Simulation summary

| Crystal | Symmetry | Case | Functional | Result |
|---|---|---|---|---|
| Sc3Ru2Co | - | (110) film, about 9 Å thick ({110} on the underlying cubic axes), with Mg for the outermost Co | DFT (PBEsol) | WF 4.08 eV |
| InSc6S4 | #11 | neutral V_Sc (3-fold site), 44-atom cell | DFT (PBEsol) | mean density of states in a window of roughly ±0.4 eV centred on E_F 0.557 states/eV per atom |